We ran HISS on Os on Si's site in β-Si3N4 in P63/m (net spin 1 μB at charge -3 and 2 μB at charge -4) (remark: one charge is never the lowest (negative U); the spin is unsure; an unsure charge correction; such values missed their lab check) and found that its vertical emission energy if radiative (electron capture at charge -3) is 0.18 eV, its vertical photoionization energy (electron release from charge -4) is 2.57 eV, its vertical emission energy if radiative (hole capture at charge -4) is 4.06 eV and its vertical photoionization energy (hole release from charge -3) is 6.45 eV.
When phosphorus on the oxygen site in baddeleyite-type HfO2 (O site type: 4 × Hf at mean 2.20 Å, spin polarization 0 μB at q = +3 and 1 μB at q = +2, metastable minimum used for q = +2) is calculated with HISS (remark: it has rearranged away from the named sites; one charge is never the lowest (negative U); such values missed their lab check), the vertical emission energy if radiative (electron capture at charge +3) is 0.28 eV and the vertical photoionization energy (electron release from charge +2) is 2.68 eV.
We ran HSE on In on Si's site next to a vacancy of Si in diamond cubic Si in Fd-3m (net spin 0 μB at charge +1 and 1 μB at charge 0) (remark: it has rearranged away from the named sites; such energies were too low in their lab check) and found that its vertical emission energy if radiative (electron capture at charge +1) is 0.74 eV, its vertical photoionization energy (electron release from charge 0) is 0.81 eV, its vertical emission energy if radiative (hole capture at charge 0) is 0.32 eV and its vertical photoionization energy (hole release from charge +1) is 0.40 eV.
When the carbon interstitial in monoclinic Ga2O3 (N↑ − N↓ equivalent to 1 μB at q = +3 and 0 μB at q = +2, higher-lying local minimum at q = +2) is calculated with DD-r²SCAN (remark: one charge is never the lowest (negative U); a lower electronic state was found; the host also self-traps holes; such values missed their lab check), the vertical emission energy if radiative (hole capture at charge +2) is 0.70 eV and the vertical photoionization energy (hole release from charge +3) is 5.30 eV.
We ran DD-r²SCAN on interstitial Zn in diamond-cubic Ge in Fd-3m (net spin 0 μB at charge +2 and 1 μB at charge +1) (remark: such values missed their lab check) and found that its vertical emission energy if radiative (electron capture at charge +2) is 0.69 eV.
We ran DD-r²SCAN on the vacancy-titanium pair (V_C–Ti_Si) in 4H-SiC (hk pair with h on the C sublattice and k on the Si sublattice, net magnetic moment 0 μB when the charge is 0 and 1 μB when it is -1) (remark: the spin is unsure; a lower electronic state was found; such values missed their lab check) and found that its vertical emission energy if radiative (electron capture at charge 0) is 1.01 eV, its vertical photoionization energy (electron release from charge -1) is 1.97 eV, its vertical emission energy if radiative (hole capture at charge -1) is 1.53 eV and its vertical photoionization energy (hole release from charge 0) is 2.49 eV.
When Sn on Si's site next to a vacancy of O in alpha-quartz SiO2 in P3221 (net spin 0 μB at charge +2 and 1 μB at charge +1) is calculated with HSE (remark: it has rearranged away from the named sites; one charge is never the lowest (negative U); an unsure charge correction; such energies were too low in their lab check), the vertical emission energy if radiative (electron capture at charge +2) is 2.78 eV, the vertical photoionization energy (electron release from charge +1) is 7.75 eV, the vertical emission energy if radiative (hole capture at charge +1) is 0.07 eV and the vertical photoionization energy (hole release from charge +2) is 5.04 eV.
When interstitial Pt in wurtzite GaN in P63mc (net spin 0 μB at charge +4 and 1 μB at charge +3) is calculated with HISS (remark: one charge is never the lowest (negative U); such values missed their lab check), the vertical emission energy if radiative (electron capture at charge +4) is 2.51 eV and the vertical photoionization energy (hole release from charge +4) is 1.55 eV.
When rhodium on the zirconium site in m-ZrO2 (N↑ − N↓ equivalent to 2 μB at q = +1 and 1 μB at q = 0) is calculated with DD-r²SCAN (remark: the host also self-traps holes; such values missed their lab check), the vertical emission energy if radiative (hole capture at charge 0) is 0.56 eV and the vertical photoionization energy (hole release from charge +1) is 2.26 eV.
We ran DD-r²SCAN on vanadium on the gallium site in monoclinic ZnGaInO4 in P2/m, no. 10 (cation-ordered structure, total magnetic moment 0 μB for q = +2 and 1 μB for q = +1) (remark: such values missed their lab check) and found that its vertical emission energy if radiative (electron capture at charge +2) is 0.95 eV, its vertical photoionization energy (electron release from charge +1) is 3.43 eV, its vertical emission energy if radiative (hole capture at charge +1) is 0.66 eV and its vertical photoionization energy (hole release from charge +2) is 3.13 eV.
When Ni on Al's site in wurtzite AlN in P63mc (net spin 3 μB at charge 0 and 2 μB at charge -1) is calculated with r²SCAN (remark: such energies were too low in their lab check), the vertical emission energy if radiative (electron capture at charge 0) is 2.28 eV, the vertical photoionization energy (electron release from charge -1) is 3.47 eV, the vertical emission energy if radiative (hole capture at charge -1) is 1.43 eV and the vertical photoionization energy (hole release from charge 0) is 2.63 eV.